DFT results

Within rev-vdW-DF2, Y2OS2 [P4/nmm] (remark: doubtful: it includes the strain energy of another functional's geometry) is found to have a formation energy of -2.76 eV per atom.

tetragonal Sr2PdH4 [I4/mmm, no. 139] was studied in LDA, where its elastic-constant Debye temperature T_D equals 315.9 K.